* Pd8Ga (space group I4/mmm): PET-MAD-S 1.6 (machine-learned potential) bulk modulus 168 GPa